{"formula": "BeSe(110) (F-43m) with a B6O(01-12) (R-3m) overlayer", "xc": "r²SCAN+rVV10 with HSE06 band edges", "valence band step from the substrate to the film [eV]": 0.475, "conduction band step from the substrate to the film [eV]": -0.0570}
{"formula": "TiN(110)/monolayer PtS2 junction", "xc": "r²SCAN+rVV10", "remark": "the sheet didn't stay whole", "unrelaxed work of adhesion [J/m2]": 2.05, "interlayer distance [Å]": 2.18, "contact work function [eV]": 3.07, "vacuum level change (sheet-covered minus bare surface) [eV]": 2.15}
{"formula": "GaAs(110) (F-43m) grown on Al2O3(100) (C2/m), lattice match 2", "xc": "r²SCAN+rVV10", "work of separation per unit area [J/m2]": 0.294, "shortest interatomic distance across the interface [Å]": 3.11, "interface dipole Δ [eV]": -0.352}
{"formula": "Sn2HgMgP4", "sg": "I-4", "xc": "r2SCAN meta-GGA", "total magnetic moment per atom [μB per atom]": 0.00}
{"formula": "Fe(110)/Ta-ended ε-TaN-type TaN(0001) interface", "xc": "r²SCAN+rVV10", "interface separation energy [J/m2]": 5.54, "W_ad (capped at 2γ_metal) [J/m2]": 5.54, "angle of contact [degrees]": 17.8, "interfacial distance [Å]": 2.03}
{"formula": "Li2S(111) (Fm-3m) grown on Sr2Si(100) (Pnma)", "xc": "r²SCAN+rVV10", "work of separation per unit area [J/m2]": 0.778, "shortest interatomic distance across the interface [Å]": 2.60, "interface dipole Δ [eV]": -0.318}
{"formula": "Ga0.5In0.5P/GaAs heterojunction on a (001) GaAs substrate", "xc": "HSE06 + SOC", "conduction band step from the first layer to the second layer [eV]": -0.174, "valence band step from the second layer to the first layer [eV]": -0.439, "theoretical band gap E_g of the first layer [eV]": 1.92, "theoretical band gap E_g of the second layer [eV]": 1.30, "measured": "the interface of Ga0.5In0.5P with GaAs: conduction band offset = 221 meV (Ga0.5In0.5P's edge is the higher, film, lattice-matched, from well depth fitted to low-temperature absorption spectrum, infrared intersubband absorption); the interface of GaAs with Ga0.5In0.5P: valence band offset = 0.3 eV (GaAs's edge is the higher, lattice-matched)"}
{"formula": "PbTiO3(100) (P4mm) grown on InSe(0001) (P63/mmc)", "xc": "r²SCAN+rVV10", "work of separation per unit area [J/m2]": 0.349, "shortest interatomic distance across the interface [Å]": 2.97, "interface dipole Δ [eV]": 0.138}
{"formula": "Cd0.4375Zn0.5625Se/Mg0.875Cd0.125Se heterojunction on a (001) InP substrate", "xc": "HSE06 + SOC", "conduction band step from the first layer to the second layer [eV]": 0.674, "valence band step from the second layer to the first layer [eV]": 0.698, "theoretical band gap E_g of the first layer [eV]": 1.78, "theoretical band gap E_g of the second layer [eV]": 3.15}
{"formula": "Ru(0001)/baddeleyite-type ZrO2(001) interface", "xc": "r²SCAN+rVV10", "interfacial distance [Å]": 1.67}
{"formula": "Ag3Sn(001) (Pmmn) grown on MoP(10-11) (P-6m2)", "xc": "r²SCAN+rVV10", "work of separation per unit area [J/m2]": 2.25, "shortest interatomic distance across the interface [Å]": 2.60, "Φ(film) − Φ(substrate) [eV]": 0.0427}
{"formula": "MnAs(10-10) (P63/mmc) grown on BP(110) (F-43m)", "xc": "r²SCAN+rVV10", "remark": "this method failed a lab check: work of separation", "work of separation per unit area [J/m2]": 1.32}
{"formula": "Ba5Sb4(001) (Cmce) with a NaCl(100) (Fm-3m) overlayer, lattice match 2", "xc": "r²SCAN+rVV10 with HSE06 band edges", "valence band step from the substrate to the film [eV]": -5.10, "conduction band step from the substrate to the film [eV]": 0.875}
{"formula": "PbS(111) (Fm-3m) grown on Sb2Te3(0001) (R-3m)", "xc": "r²SCAN+rVV10", "work of separation per unit area [J/m2]": 0.324, "shortest interatomic distance across the interface [Å]": 3.48, "interface dipole Δ [eV]": -0.245}
{"formula": "Fm-3m Pt(100) on P63cm YInO3(10-10)", "xc": "r²SCAN+rVV10", "shortest interatomic distance across the interface [Å]": 2.05, "interface dipole Δ [eV]": 1.84}
{"formula": "TiSi(001) (Pnma) grown on Ru(10-11) (P63/mmc), lattice match 4", "xc": "r²SCAN+rVV10", "work of separation per unit area [J/m2]": 4.84, "shortest interatomic distance across the interface [Å]": 2.28, "Φ(film) − Φ(substrate) [eV]": -1.09}
{"formula": "I41/a ZrGeO4(001) on Pnma BaCl2(100)", "xc": "r²SCAN+rVV10", "work of separation per unit area [J/m2]": 0.438, "shortest interatomic distance across the interface [Å]": 2.71, "interface dipole Δ [eV]": 0.0250}
{"formula": "CaTe(100) (Fm-3m) grown on KAs(001) (P212121)", "xc": "r²SCAN+rVV10", "work of separation per unit area [J/m2]": 0.368, "shortest interatomic distance across the interface [Å]": 3.21, "interface dipole Δ [eV]": 1.49}
{"formula": "Pa-3 SrN2O6(100) on Pm-3m SrTiO3(100)", "xc": "r²SCAN+rVV10", "work of separation per unit area [J/m2]": 0.610, "shortest interatomic distance across the interface [Å]": 2.11, "interface dipole Δ [eV]": 1.14}
{"formula": "ZnF2(101) (P42/mnm) grown on MoS2(0001) (R3m)", "xc": "r²SCAN+rVV10", "work of separation per unit area [J/m2]": 0.341, "shortest interatomic distance across the interface [Å]": 2.88, "interface dipole Δ [eV]": 0.393}
{"formula": "Ba2ZrO4(110) (I4/mmm) grown on ZnSnAs2(101) (I-42d), lattice match 2", "xc": "r²SCAN+rVV10", "work of separation per unit area [J/m2]": 0.660, "shortest interatomic distance across the interface [Å]": 1.94, "interface dipole Δ [eV]": -0.767}
{"formula": "Ni in Cu at 500 K", "xc": "r2SCAN meta-GGA", "grain-boundary segregation free energy ΔG_seg [eV]": -0.033, "E_seg,min [eV]": -0.027, "volume change per dissolved impurity atom [Å^3]": -1.34}
{"formula": "Pd3Ca2O8", "sg": "R-3m", "xc": "r2SCAN meta-GGA", "B_0 [GPa]": 129}
{"formula": "Pb3W electrode on a-HfSiO4", "xc": "r2SCAN meta-GGA", "remark": "a learned potential made the glass", "work function Φ of the detached electrode [eV]": 3.85, "unrelaxed W_sep [J/m2]": 0.184}
{"formula": "Ag(111)/baddeleyite-type ZrO2(111) interface", "xc": "r²SCAN+rVV10", "remark": "this method failed a lab check: a work of adhesion's change between two substrates", "interface separation energy [J/m2]": 0.680, "W_ad (capped at 2γ_metal) [J/m2]": 0.679, "angle of contact [degrees]": 117, "measured": "Ag on ZrO2: work of adhesion = 0.43 J/m² (liquid metal)"}
{"formula": "P63/mmc Mg(0001) on R-3m RbDyS2(0001), fit 2", "xc": "r²SCAN+rVV10 with HSE06 band edges", "remark": "this method failed a lab check: a barrier's change between two metals on one substrate; 4f levels left out", "n-type barrier height [eV]": 2.85, "p-type barrier height [eV]": 0.289}
{"formula": "Fm-3m TiN(100) on Fm-3m LaS(100)", "xc": "r²SCAN+rVV10", "work of separation per unit area [J/m2]": 1.17, "shortest interatomic distance across the interface [Å]": 2.68, "Φ(film) − Φ(substrate) [eV]": 0.686}
{"formula": "Pb(111) (Fm-3m) grown on InSe(0001) (P63/mmc)", "xc": "r²SCAN+rVV10", "remark": "this method failed a lab check: work of separation", "work of separation per unit area [J/m2]": 0.386}
{"formula": "NaHoS2(10-14) (R-3m) grown on Si(100) (Fd-3m), lattice match 4", "xc": "r²SCAN+rVV10", "shortest interatomic distance across the interface [Å]": 2.29, "interface dipole Δ [eV]": -1.62}
{"formula": "TiS2(0001) (P-3m1) grown on MoSe2(0001) (P63/mmc)", "xc": "r²SCAN+rVV10", "work of separation per unit area [J/m2]": 0.392, "shortest interatomic distance across the interface [Å]": 3.52, "interface dipole Δ [eV]": 0.754}
{"formula": "Li2O(111) (Fm-3m) with a ZnSnAs2(101) (I-42d) overlayer", "xc": "r²SCAN+rVV10 with HSE06 band edges", "valence band step from the substrate to the film [eV]": 1.53, "conduction band step from the substrate to the film [eV]": -4.49}
{"formula": "MgPd(110) (Pm-3m) grown on ZnSiO3(110) (C2/c)", "xc": "r²SCAN+rVV10", "remark": "this method failed a lab check: work of separation", "work of separation per unit area [J/m2]": 1.44}